DFT results

Calculations on Y5PtBi2 (Pnma) with r2SCAN+rVV10 yield a Bader partial charge averaged over Y sites of 1.43 e, a Bader partial charge averaged over Pt sites of -3.15 e and a Bader partial charge averaged over Bi sites of -2.00 e.

With r²SCAN, we obtain for Hf4NiSi (I422) a Bader partial charge averaged over Hf sites of 0.83 e, a Bader partial charge averaged over Ni sites of -1.48 e and a Bader partial charge averaged over Si sites of -1.82 e.

Calculations on Gd2Cr2C3 (C2/m) with r²SCAN yield a Bader partial charge averaged over Gd sites of 1.57 e, a Bader partial charge averaged over Cr sites of 0.99 e and a Bader partial charge averaged over C sites of -1.71 e.

With r²SCAN, we obtain for intermetallic VNiGa2 (P4/mmm, no. 123) a Bader partial charge averaged over V sites of 0.89 e, a Bader partial charge averaged over Ni sites of -0.53 e and a Bader partial charge averaged over Ga sites of -0.18 e.

Calculations on Ba2LaNbO6 (P21/c) with r²SCAN yield a Bader partial charge averaged over Ba sites of 1.58 e, a Bader partial charge averaged over La sites of 2.10 e, a Bader partial charge averaged over Nb sites of 2.87 e and a Bader partial charge averaged over O sites of -1.35 e.

With r2SCAN+rVV10, we obtain for potassium sodium phosphide (KNa5P2) (Immm, no. 71) a Bader partial charge averaged over K sites of 0.77 e, a Bader partial charge averaged over Na sites of 0.75 e and a Bader partial charge averaged over P sites of -2.26 e.

With r2SCAN+U, we obtain for strontium cobalt osmium oxide (SrCoOsO6) (P312, no. 149) a Bader partial charge averaged over Sr sites of 1.72 e, a Bader partial charge averaged over Co sites of 1.56 e, a Bader partial charge averaged over Os sites of 2.72 e and a Bader partial charge averaged over O sites of -1.00 e.

Calculations on C4N4S4Cl2 (Pbca, no. 61) with r2SCAN+rVV10 yield a Bader partial charge averaged over C sites of 0.72 e, a Bader partial charge averaged over N sites of -1.06 e, a Bader partial charge averaged over S sites of 0.43 e and a Bader partial charge averaged over Cl sites of -0.17 e.

Calculations on NH4Co(HCO2)Cl2 (C2/c, no. 15) with r2SCAN+U+rVV10 yield a Bader partial charge averaged over N sites of -1.18 e, a Bader partial charge averaged over H sites of 0.42 e, a Bader partial charge averaged over Co sites of 1.35 e, a Bader partial charge averaged over C sites of 1.69 e, a Bader partial charge averaged over O sites of -1.28 e and a Bader partial charge averaged over Cl sites of -0.71 e.

With r²SCAN, we obtain for calcium palladium rhodium oxide (CaPd3Rh4O12) (Im-3, no. 204) a Bader partial charge averaged over Ca sites of 1.63 e, a Bader partial charge averaged over Pd sites of 1.11 e, a Bader partial charge averaged over Rh sites of 1.58 e and a Bader partial charge averaged over O sites of -0.94 e.

Calculations on intermetallic ScCu2AgGa2 (P-3m1, no. 164) with r²SCAN yield a Bader partial charge averaged over Sc sites of 1.55 e, a Bader partial charge averaged over Cu sites of -0.43 e, a Bader partial charge averaged over Ag sites of -0.32 e and a Bader partial charge averaged over Ga sites of -0.19 e.

Calculations on RhRu4FeTi2B2 (P2/m, no. 10) with r²SCAN yield a Bader partial charge averaged over Ti sites of 1.55 e, a Bader partial charge averaged over Fe sites of 0.47 e, a Bader partial charge averaged over Ru sites of -0.59 e, a Bader partial charge averaged over Rh sites of -0.70 e and a Bader partial charge averaged over B sites of -0.25 e.

Calculations on intermetallic Ti3InGa2 (P4/mmm, no. 123) with r²SCAN yield a Bader partial charge averaged over Ti sites of 0.92 e, a Bader partial charge averaged over In sites of -0.77 e and a Bader partial charge averaged over Ga sites of -1.00 e.

With r2SCAN+U+rVV10, we obtain for cesium zinc iron oxide (Cs6ZnFeO5) (Cm, no. 8) a Bader partial charge averaged over Cs sites of 0.78 e, a Bader partial charge averaged over Zn sites of 1.07 e, a Bader partial charge averaged over Fe sites of 1.14 e and a Bader partial charge averaged over O sites of -1.37 e.

With r²SCAN, we obtain for V3Ir3Pt2 (Immm) a Bader partial charge averaged over V sites of 1.23 e, a Bader partial charge averaged over Ir sites of -0.86 e and a Bader partial charge averaged over Pt sites of -0.54 e.

Calculations on europium hydride (EuH2) (P6_3/mmc, no. 194) with r²SCAN yield a Bader partial charge averaged over Eu sites of 1.38 e and a Bader partial charge averaged over H sites of -0.69 e.